Q: What does PBE0-D3(BJ)//ωB97X-D3(BJ) give for the reactant complex of the gas-phase ligand exchange Cu(P(CH3)3)(acac) + SiH2Cl2 → Cu(P(CH3)3)Cl + SiH2ClOC(CH3)(CHC(CH3)(O)) (singlet; acac: acetylacetonate) (remark: not checked against measurements)?
A: The relative enthalpy ΔH at 298 K (isolated reactants taken as zero) is -35.8 kJ mol⁻¹.

Q: What does r²SCAN-D4//ωB97X-D3(BJ) give for the reactant complex of the gas-phase oxidative addition Ir(C2H4)(acac) + CH3CH2I → Ir(C2H4)(C2H5)(acac)I (singlet; acac: acetylacetonate) (remark: not checked against measurements)?
A: The relative enthalpy ΔH at 298 K (isolated reactants taken as zero) is -139.7 kJ mol⁻¹.

Task: estimate the PBE0-D3(BJ)//ωB97X-D3(BJ) result for the reactant complex of the gas-phase protolysis Ir(cod)Cp + HCl → Ir(cod)Cl + CpH (singlet; cod: 1,5-cyclooctadiene) (remark: not checked against measurements).
Answer: relative enthalpy ΔH at 298 K (isolated reactants taken as zero) -33.0 kJ mol⁻¹

Task: estimate the r²SCAN-D4//ωB97X-D3(BJ) result for the reactant complex of the gas-phase protolysis TaCl5 + PH3 → Ta(PH2)Cl4 + HCl (singlet) (remark: not checked against measurements).
Answer: relative enthalpy ΔH at 298 K (isolated reactants taken as zero) -58.2 kJ mol⁻¹

Q: What does PW6B95-D3(BJ)//ωB97X-D3(BJ) give for the reactant complex of the gas-phase ligand exchange Mo((CH3)3CN)2Cl2 + Al(CH3)3 → Mo((CH3)3CN)2(CH3)Cl + Al(CH3)2Cl (singlet) (remark: not checked against measurements)?
A: The relative enthalpy ΔH at 298 K (isolated reactants taken as zero) is -88.2 kJ mol⁻¹.

Task: estimate the PW6B95-D3(BJ)//ωB97X-D3(BJ) result for the gas-phase adduct of WBr5 with CH3CH2OH preceding protonolysis to W(CH3CH2O)Br4 and HBr (doublet) (remark: not checked against measurements; strong spin-orbit coupling is left out).
Answer: relative enthalpy ΔH at 298 K (isolated reactants taken as zero) -75.7 kJ mol⁻¹

Q: What does ωB97M-V//ωB97X-D3(BJ) give for the gas-phase TiH$_{2}$F$_{2}$···AlH$_{3}$ adduct formed prior to ligand exchange to TiH$_{3}$F and AlH$_{2}$F (singlet) (remark: not checked against measurements)?
A: The relative enthalpy ΔH at 298 K (isolated reactants taken as zero) is -138.7 kJ mol⁻¹.

Q: What does r²SCAN-D4//ωB97X-D3(BJ) give for the gas-phase ScH$_{2}$Cl···SiH$_{4}$ adduct formed prior to ligand exchange to ScH$_{3}$ and SiH$_{3}$Cl (singlet) (remark: not checked against measurements)?
A: The relative enthalpy ΔH at 298 K (isolated reactants taken as zero) is -40.8 kJ mol⁻¹.

Task: estimate the ωB97M-V//ωB97X-D3(BJ) (ωB97X-V for some structures) result for the gas-phase Mo(C$_{2}$H$_{5}$)Cl$_{3}$···Zn(C$_{2}$H$_{5}$)$_{2}$ adduct formed prior to ligand exchange to Mo(C$_{2}$H$_{5}$)$_{2}$Cl$_{2}$ and Zn(C$_{2}$H$_{5}$)Cl (triplet) (remark: not checked against measurements).
Answer: relative enthalpy ΔH at 298 K (isolated reactants taken as zero) -33.8 kJ mol⁻¹

Q: What does r²SCAN-D4//ωB97X-D3(BJ) give for an intermediate of the gas-phase ligand exchange Ru(MeCp)2 + Al(CH3)3 → Ru(MeCp)(CH3) + Al(MeCp)(CH3)2 (singlet, with both the old and the new bonds) (remark: not checked against measurements)?
A: The relative enthalpy ΔH at 298 K (isolated reactants taken as zero) is 108.2 kJ mol⁻¹.

Task: estimate the PBE0-D3(BJ)//ωB97X-D3(BJ) result for a reaction intermediate of Ir(CH$_{3}$)$_{3}$F$_{3}$ + Al(CH$_{3}$)$_{3}$ → Ir(CH$_{3}$)$_{4}$F$_{2}$ + Al(CH$_{3}$)$_{2}$F (ligand exchange, gas phase) (doublet, whose only reacting bonds are the old Al-C and the new Al-F, off the path) (remark: not checked against measurements; strong spin-orbit coupling is left out).
Answer: relative enthalpy ΔH at 298 K (isolated reactants taken as zero) -187.1 kJ mol⁻¹

Task: estimate the PBE0-D3(BJ)//ωB97X-D3(BJ) result for the product complex of the gas-phase ligand exchange Co(acac)2 + AlH(CH3)2 → CoH(acac) + Al(acac)(CH3)2 (quartet; acac: acetylacetonate) (remark: not checked against measurements).
Answer: relative enthalpy ΔH at 298 K (isolated reactants taken as zero) -131.4 kJ mol⁻¹

Task: estimate the ωB97M-V//ωB97X-D3(BJ) result for an intermediate of the gas-phase addition MoO2(acac)2 + BCl3 → MoO(BCl2O)(acac)2Cl (singlet, with both the old and the new bonds; acac: acetylacetonate) (remark: not checked against measurements).
Answer: relative enthalpy ΔH at 298 K (isolated reactants taken as zero) -15.8 kJ mol⁻¹

Q: What does r²SCAN-D4//ωB97X-D3(BJ) give for an intermediate of the gas-phase reaction Mo(N(CH3)2)4 + Si(NH2)4 → Mo(N(CH3)2)3(NH2) + Si(NH2)3(N(CH3)2) (singlet, with both the old and the new bonds; second reactant: a molecular model of an amino group; surface modeled: silicon nitride) (remark: not checked against measurements; spin-contaminated)?
A: The relative enthalpy ΔH at 298 K (isolated reactants taken as zero) is 7.1 kJ mol⁻¹.

Q: What does ωB97M-V//ωB97X-D3(BJ) give for the product complex of the gas-phase silylation TaH3Cp2 + SiH4 → TaH3(SiH3)Cp + CpH (singlet) (remark: not checked against measurements)?
A: The relative enthalpy ΔH at 298 K (isolated reactants taken as zero) is 67.1 kJ mol⁻¹.

Task: estimate the PW6B95-D3(BJ)//ωB97X-D3(BJ) result for the reactant complex of the gas-phase protolysis WBr5 + CH3CH(CH3)OH → W(CH3CH(CH3)O)Br4 + HBr (doublet) (remark: not checked against measurements; strong spin-orbit coupling is left out).
Answer: relative enthalpy ΔH at 298 K (isolated reactants taken as zero) -81.4 kJ mol⁻¹

Q: What does r²SCAN-D4//ωB97X-D3(BJ) give for an intermediate formed en route from IrCl3 and SiH2Cl2 to Ir(SiHCl2)Cl2 and HCl in the gas phase (triplet, whose only reacting bonds are the old Ir-Cl and the new Ir-Si) (remark: not checked against measurements; strong spin-orbit coupling is left out)?
A: The relative enthalpy ΔH at 298 K (isolated reactants taken as zero) is -114.3 kJ mol⁻¹.

Task: estimate the ωB97M-V//ωB97X-D3(BJ) result for the gas-phase WHBr$_{4}$···AlH$_{3}$ adduct formed prior to ligand exchange to WH$_{2}$Br$_{3}$ and AlH$_{2}$Br (doublet) (remark: not checked against measurements; strong spin-orbit coupling is left out).
Answer: relative enthalpy ΔH at 298 K (isolated reactants taken as zero) -107.8 kJ mol⁻¹

Task: estimate the ωB97M-V//ωB97X-D3(BJ) result for the product complex of the gas-phase protolysis Rh(EtCp)(chd) + PH3 → Rh(PH2)(chd) + EtCpH (singlet; EtCpH: 1-ethylcyclopentadiene, chd: 1,3-cyclohexadiene) (remark: not checked against measurements).
Answer: relative enthalpy ΔH at 298 K (isolated reactants taken as zero) 44.4 kJ mol⁻¹

Q: What does PW6B95-D3(BJ)//ωB97X-D3(BJ) give for the reactant complex of the gas-phase ligand exchange SiH3I + AlH3 → SiH4 + AlH2I (singlet) (remark: not checked against measurements)?
A: The relative enthalpy ΔH at 298 K (isolated reactants taken as zero) is -37.3 kJ mol⁻¹.

Task: estimate the PW6B95-D3(BJ)//ωB97X-D3(BJ) result for the reactant complex of the gas-phase ligand exchange Cu(iPr-amd) + SiH(CH3)3 → CuH + Si(CH3)3(N(C(CH3)(NCH(CH3)2))(CH(CH3)2)) (singlet; iPr-amd: N,N'-diisopropylacetamidinate) (remark: not checked against measurements).
Answer: relative enthalpy ΔH at 298 K (isolated reactants taken as zero) -97.9 kJ mol⁻¹

Task: estimate the PW6B95-D3(BJ)//ωB97X-D3(BJ) result for the reactant complex of the gas-phase reaction Hf(CH3O)3Cp + Si(OH)3(Si(OH)3) → Hf(Si(OH)3)(CH3O)2Cp + Si(OH)3(OCH3) (singlet; second reactant: a molecular model of an oxygen vacancy, which is an Si-Si bond; surface modeled: silica) (remark: not checked against measurements).
Answer: relative enthalpy ΔH at 298 K (isolated reactants taken as zero) -83.0 kJ mol⁻¹

Q: What does PBE0-D3(BJ)//ωB97X-D3(BJ) give for an intermediate of the gas-phase protolysis RhClF5 + HCl → RhCl2F4 + HF (quartet, whose only reacting bonds are the old Rh-F and the new H-F, off the path) (remark: not checked against measurements)?
A: The relative enthalpy ΔH at 298 K (isolated reactants taken as zero) is -96.5 kJ mol⁻¹.

Q: What does PBE0-D3(BJ)//ωB97X-D3(BJ) give for the reactant complex of the gas-phase abstraction Ti(CH3CH(CH3)O)4 + OH → Ti(CH3CH(CH2)O)(CH3CH(CH3)O)3 + H2O (doublet) (remark: not checked against measurements)?
A: The relative enthalpy ΔH at 298 K (isolated reactants taken as zero) is -68.8 kJ mol⁻¹.